First-principles data

Within r²SCAN+U, Ca₂MnZrO₆ [P2₁/c] is found to have a formation energy of -3.12 eV per atom.